Calculated properties

At the TM level, a slab model of the (001) surface of MoTa4 (thickness ≈ 8 Å, indexed as {100} in the underlying cubic cell, V substituted for the outermost Ta) shows a workfunction of 3.58 eV. According to r2SCAN-L, Ni5Cr (P4/mmm) (remark: doubtful) has a magnetic moment of 0.41 μB/atom. At the PBEsol+D3 level, the (010) surface of LiCaGaN2 (P21/c) (3.4 Å film) shows an electron affinity χ of 2.38 eV. According to v2-sregTM, Pb substituting for Sb (6-fold site) in LaSb5O12 (R-3m) (1 in 10) has a total magnetic moment per cell of 0.999 μB and a highest spin moment of any atom of 0.081 μB. At the AM05 level, ScYNa2Se4 (P2/m) shows a calculated maximum gap around the Fermi energy of 1.420 eV and a calculated HOMO-LUMO energy gap ΔEHL of 1.420 eV. At the hybrid DFT (HSE06) level, a H_i^0 center in La2CaSe4 (P2/m) (supercell of 28 atoms) shows a calculated maximum gap around the Fermi energy of 2.067 eV and a calculated HOMO-LUMO energy gap ΔEHL of 0.000 eV. At the HISS level, a (100) slab of Zr7Sc (Immm) (7.8 Å thick layer) shows a workfunction of 3.15 eV. At the N12-SX level, a (11-20) slab of GaHgSbTe (R3m) (6.6 Å thick layer) (remark: doubtful: it includes the strain energy of another functional's geometry) shows a surface formation energy of 0.28 J/m2. As measured, SnZnAs2 (I-42d) has a formation enthalpy of -58.6 kJ/mol. According to DFT-PBEsol, chalcopyrite SnZnAs2 has a formation energy per atom of -0.15 eV per atom. At the SevenNet-0 (machine-learned potential) level, a Ta_Ti center in Al2Co4NbTi (P-4m2) (1 of 4 replaced) shows a substitution energy of 0.67 eV. According to DFT (r2SCAN), a (100) slab of Zn2Ag3Mg3 (Immm) (6.7 Å thick layer) has a workfunction of 3.40 eV. According to optPBE-vdW, a sheet of NiC4N2H8O4 (C2/m) (1 layer) has a magnetic moment of 0.11 μB/atom. At the hybrid DFT (HSE06) level, W substituting for Mo (site 1 of 2) in SrCaMo2O8 (I-4m2) (1 in 8) shows a unit-cell parameter a of 7.547 Å, a c lattice constant of 6.732 Å, a mean dopant-site bond length (CN = 4) of 1.773 Å and a change in cell volume per atom of 0.120 %. At the DFT (LDA) level, a (110) slab of Ge3C2 (Imm2) (8.1 Å thick layer) shows an E_vac − E_VBM of 4.81 eV. When ZnTe (F-43m) is measured, the electron affinity is 3.5 eV (300 K). At the DFT (LDA) level, an isolated sheet of ZnTe (R-3m) (1 ML) shows an electron affinity χ of 3.81 eV. At the r2SCAN+SOC level, a (010) slab of Sr2SbSnP (P21/m) (17.6 Å thick layer) (remark: doubtful: it includes the strain energy of another functional's geometry) shows a surface formation energy of 0.62 J/m2.